Within r2SCAN+rVV10 (on a learned potential's structures, which DFT didn't relax again where its forces were small, with any size correction from that potential's own relaxations), Sr4Bi3 [I-43d] (ion: Bi, by: vacancy, directions: 1) is found to have an E$_{m}$(V_Bi) along the lowest-barrier path of 1.15 eV.